DFT results

With hybrid DFT (HSE06), we obtain for indium substituting for silicon near the interface of amorphous SiO$_{2}$ on amorphous InGaZnO$_{4}$ (z = 0.3 Å into a-SiO$_{2}$ (z = 0 at interface 2), bonding neighbors: 4 O) (remark: one site in one model; this method missed its lab check) a vertical CTL (0 → -1) referenced to the VBM of a-InGaZnO$_{4}$ of 2.31 eV, an energy gained by relaxing the defect in charge state -1 from the geometry of charge state 0 of 1.48 eV, a vertical CTL (-1 → 0) referenced to the VBM of a-InGaZnO$_{4}$ of 0.05 eV, an energy gained by relaxing the defect in charge state 0 from the geometry of charge state -1 of 0.79 eV and a ΔQ = (Σ m$_{i}$ ΔR_i²)^½ between charge states 0 and -1 of 4.7 amu^½ Å.